First-principles data

At the PBEsol + Boltzmann transport level, Ni2In3 (space group P-3m1) (remark: the same calculation in r2SCAN missed its lab check) shows a ρph along the a axis at 673 K of 14.9 μΩ cm, a ρph along the c axis at 673 K of 21.8 μΩ cm and a phonon-limited electrical resistivity at 673 K, averaged over directions of 16.7 μΩ cm. At the r²SCAN + Boltzmann transport level, tungsten aluminum boride MAB phase (remark: this method missed its lab check) shows a ρph along the a axis at 673 K of 29.8 μΩ cm, a ρph along the b axis at 673 K of 145 μΩ cm, a ρph along the c axis at 673 K of 51.3 μΩ cm and a phonon-limited electrical resistivity at 673 K, averaged over directions of 50.1 μΩ cm.